Simulation summary

Q: What does B3LYP-D4/C-PCM give for the aqueous cleavage of the Ga-N bond of Ga(NH2)2(NH3)-NHGa(NH2)2(NH3) (a cluster model of GaN) by F⁻ (3 further explicit waters, etchant at 1 mol/L, a path on which the metal first binds the new group) (remark: this method missed its lab check; the metal has fewer neighbors than in many solids, so may react far more easily than its film; the metal may hold too few waters; ωB97M-V's barriers on metals are below measured ones; forms with a further bridge, which can be much lower, were left out)?
A: The Gibbs energy rise at 25 °C (between the two points that set ωB97M-V's barrier) is 60.4 kJ/mol.

Q: What does B3LYP-D4/C-PCM give for HF-mediated Ga–As bond scission in the GaAs model cluster Ga(OH)2(H2O)-AsH2 in water (2 additional explicit H₂O, etchant at 1 mol L⁻¹, path starting with binding of the new group at the metal center) (remark: this method missed its lab check; the metal has fewer neighbors than in many solids, so may react far more easily than its film; the metal may hold too few waters; ωB97M-V's barriers on metals are below measured ones)?
A: The Gibbs energy rise at 25 °C (between the two points that set ωB97M-V's barrier) is 70.2 kJ/mol.

Q: What does B3LYP-D4/C-PCM give for the aqueous cleavage of the Si-Si bond of Si(OH)3-Si(GeH3)3 (a cluster model of SiGe) by HF (3 further explicit waters, etchant at 1 mol/L, associative path) (remark: this method missed its lab check)?
A: The Gibbs energy rise at 25 °C (between the two points that set ωB97M-V's barrier) is 80.0 kJ/mol.

Task: estimate the B3LYP-D4/C-PCM result for the aqueous cleavage of the Si-Si bond of SiH(OSiH3)(SiH3)-SiH3 (a cluster model of silicon's native oxide) by OH⁻ with N(CH3)4⁺ (associative mechanism, 3 additional explicit waters, preformed etchant complex at 1 mol/L) (remark: this method missed its lab check; rough, as its top isn't a saddle).
Answer: Gibbs energy rise at 25 °C (between the two points that set ωB97M-V's barrier) 26.3 kJ/mol

Q: What does B3LYP-D4/C-PCM give for the aqueous cleavage of the Si-N bond of SiF2-NH in the ring SiF2NH(SiH2NH)3 (a cluster model of silicon nitride) by acid hydrolysis with H3O⁺ (3 further explicit waters, etchant at 1 mol/L, associative path) (remark: this method missed its lab check; ωB97M-V's Si-N barriers are far below those from measured etch rates)?
A: The Gibbs energy rise at 25 °C (between the two points that set ωB97M-V's barrier) is 49.3 kJ/mol.

Q: What does B3LYP-D4/C-PCM give for the aqueous cleavage of the Si-O bond of Si(OH)3-OAs(OH)2 (a cluster model of arsenic-doped oxide) by two HF (3 further explicit waters, etchant at 1 mol/L, its parts already together, associative path) (remark: this method missed its lab check)?
A: The Gibbs energy rise at 25 °C (between the two points that set ωB97M-V's barrier) is 48.0 kJ/mol.

Q: What does B3LYP-D4/C-PCM give for the aqueous cleavage of the Si-N bond of Si(NH2)3-NH2 (a cluster model of silicon nitride) by water (2 further explicit waters, in pure water, associative path) (remark: this method missed its lab check; ωB97M-V's Si-N barriers are far below those from measured etch rates)?
A: The Gibbs energy rise at 25 °C (between the two points that set ωB97M-V's barrier) is 79.7 kJ/mol.

Task: estimate the B3LYP-D4/C-PCM result for Si–O bond cleavage in water of the SiON model cluster Si(NH2)(OH)2–OSiH3 by two equivalents of HF (associative mechanism, 3 additional explicit waters, preformed etchant complex at 1 mol/L) (remark: this method missed its lab check; probably overstates the barrier, as another protonated group would leave first).
Answer: Gibbs energy rise at 25 °C (between the two points that set ωB97M-V's barrier) 50.2 kJ/mol

Q: What does B3LYP-D4/C-PCM give for HF2⁻ attack on the Si–H bond of SiH-H at an edge site of a 10-atom Si cage cluster terminated with H as on Si(100), in aqueous solution (3 additional explicit water molecules, 1 M etchant, associative mechanism) (remark: this method missed its lab check)?
A: The Gibbs energy rise at 25 °C (between the two points that set ωB97M-V's barrier) is 103.5 kJ/mol.

Task: estimate the B3LYP-D4/C-PCM result for aqueous-phase oxidation of the silicon–hydrogen bond in SiH2(OH)-H by peroxyacetic acid (with 3 extra water molecules treated explicitly, 1 mol L⁻¹ etchant, oxidation via a multistep mechanism) (remark: this method missed its lab check).
Answer: Gibbs energy rise at 25 °C (between the two points that set ωB97M-V's barrier) 80.0 kJ/mol

Task: estimate the B3LYP-D4/C-PCM result for hydrolysis of the Ti–O bond in the TiO2 cluster model Ti(OH)2F-OTi(OH)3 by H2O in aqueous solution (hydrolysis pathway, in pure water, 3 extra water molecules treated explicitly) (remark: this method missed its lab check; the metal has fewer neighbors than in many solids, so may react far more easily than its film; the metal may hold too few waters; ωB97M-V's barriers on metals are below measured ones; forms with a further bridge, which can be much lower, were left out).
Answer: Gibbs energy rise at 25 °C (between the two points that set ωB97M-V's barrier) 31.1 kJ/mol

Q: What does B3LYP-D4/C-PCM give for the aqueous cleavage of the Sn-O bond of Sn(CH3)(OH)2-OSn(OH)2CH3 (a cluster model of a tin-oxo resist) by HF2⁻ with NH4⁺ (3 further explicit waters, etchant at 1 mol/L, its parts already together, a path on which the metal first binds the new group) (remark: this method missed its lab check; the metal has fewer neighbors than in many solids, so may react far more easily than its film; the metal may hold too few waters; ωB97M-V's barriers on metals are below measured ones; forms with a further bridge, which can be much lower, were left out)?
A: The Gibbs energy rise at 25 °C (between the two points that set ωB97M-V's barrier) is 27.7 kJ/mol.